GGA-PBEsol predicts that m-phase ZrO₂ (P21/c) containing gadolinium at 3.12% and niobium at 3.12% of all cations (stress-free, Zr₃₀GdNbO₆₄ SQS supercell, one configuration) (remark: not checked against measurements) has an E − E_Pca2_1 of -48.4 meV per formula unit.
LDA on r2SCAN geometries predicts that glide on (110) with slip vector 1/2[11̄1] in W [#229] (ε_∥ = −2% (biaxial, in-plane, tension positive)) (remark: not checked against measurements) has an unstable stacking-fault energy, relaxed only along the normal of 1741 mJ/m².